First-principles data

compound, system, theory, remark, result
"silanol-terminated SiO2(101) in the α-cristobalite structure, α_OH = 4.9 OH/nm² (single silanols only)", "reaction La-O-H* + Hf(NMe2)4 → La-O-Hf(NMe2)3* + HNMe2 (next cycle's ligand exchange; following O-H* + LaCp3 → O-La(C5H5)2* + CpH and then O-La(C5H5)2* + H2O → O-La(C5H5)(OH)* + CpH and then O-La(C5H5)(OH)* + H2O → O-La(OH)2* + CpH; the grafted La is bonded to two O and two OH of the surface), 1.63 nm² cell", HSE06-D3(BJ)//r²SCAN+rVV10, not checked against measurements, "reaction energy after desorption of the gaseous product, relative to the separated reactants -1.80 eV; reaction energy ΔE, separated reactants → adsorbed products (before desorption) -2.94 eV; desorption energy of the gaseous product 1.14 eV"
amorphous InGaZnO4, "O atom (bonded to 1 In and 2 Ga; 2.91 Å from the defect) at interstitial H (charge -1; as H on metal; nearest metals Ga at 1.7 Å, Zn at 1.7 Å, Ga at 3.0 Å, In at 3.3 Å and Ga at 3.4 Å)", r2SCAN, such values missed their lab check; a learned potential made the glass; the structure isn't a minimum in HSE06; usually not the lowest form at this charge, ¹⁷O quadrupolar coupling constant C_Q 5.60 MHz; η_Q 0.84